Calculated properties

a Si dangling bond (backed by one Ge, one O and one Si) with added SH near the interface of HfO2/SiO2 on Si0.75Ge0.25(001) strained to Si, 0.6 Å into the Si0.75Ge0.25 from interface 1, the upper (001) face of Si0.75Ge0.25 against SiO2
functional: DFT-HSE06
remark: one site in one model; the site was built around H, so may be tight; a lower structure may be missing; not checked against measurements
passivation reaction energy (negative if exothermic) exchanging atoms with orthorhombic S8 and H2 molecules (Fermi level at mid-gap of Si0.75Ge0.25): -1.38 eV
passivation reaction energy (negative if exothermic) from H2S, releasing 1/2 H2 (Fermi level at mid-gap of Si0.75Ge0.25): -0.95 eV

Si dangling bond (backed by three O) with added SH near the interface of SiO2 on Si(001), d$_{int}$ = 3.1 Å (in a-SiO$_2$, from interface #1)
functional: HISS
remark: one site in one model; the site was built around H, so may be tight; a lower structure may be missing; not checked against measurements
passivation reaction energy (negative if exothermic) exchanging atoms with orthorhombic S8 and H2 molecules (Fermi level at mid-gap of Si): -2.91 eV
defect passivation energy with H$_2$S as the reactant and 1/2 H$_2$ as the byproduct (Fermi energy at the center of the silicon bandgap, negative if exothermic): -2.41 eV